{"formula": "Nb4SiC2", "sg": "Cmcm, No. 63", "case": "In dopant on a Si site (In_Si), 1/6 substitution", "xc": "PBEsol", "average DOS within approximately ±0.4 eV of the Fermi level [states/eV per atom]": 0.412}
{"formula": "Y3Ir2Pd", "sg": "Cmmm", "case": "neutral Pd-on-Y antisite (8-fold site), 24-atom cell, from the pure elements", "xc": "r2SCAN", "energy of formation [eV]": 1.75}
{"formula": "Ru4NiSi5", "sg": "C2/m, No. 12", "case": "(100) surface, t_film = 11.7 Å", "xc": "TM", "WF [eV]": 4.87}
{"formula": "AuCuInSn3", "sg": "P3m1, No. 156", "case": "neutral Cu vacancy (V_Cu) (next to 2 In and 6 Sn), 36-atom supercell", "xc": "r2SCAN", "average DOS within approximately ±0.4 eV of the Fermi level [states/eV per atom]": 0.397}